Calculated properties

According to r2SCAN+rVV10, trigonal In$_7$As$_5$Te$_3$ (space group P3m1, #156) has a net moment of 0.00 μB per atom.